Rb2CdSe2O6 (R-3m, #166), missing oxygen atom by DD-RSH-CAM → trap level Et − Ev (2+/1+) 2.15 eV, trap depth Ec − Et (2+/1+) 5.36 eV, trap level Et − Ev (1+/0) 3.51 eV, trap depth Ec − Et (1+/0) 4.00 eV, trap level Et − Ev (0/1-) 6.20 eV, trap depth Ec − Et (0/1-) 1.30 eV
Th2O9P2 (Cmce, #64), lithium interstitial defect by r2SCAN with HSE06 band edges (remark: further charges may be stable) → trap level Et − Ev (1+/0) 5.93 eV, trap depth Ec − Et (1+/0) 1.02 eV
BaHfB2O6 (R-3c, #167), potassium at the barium position by r2SCAN with HSE06 band edges (remark: further charges may be stable) → trap level Et − Ev (0/1-) 1.10 eV, trap depth Ec − Et (0/1-) 5.50 eV
SrO3 (Aea2, #41), missing strontium atom by r2SCAN with HSE06 band edges (remark: further charges may be stable) → trap level Et − Ev (1+/0) 0.73 eV, trap depth Ec − Et (1+/0) 3.76 eV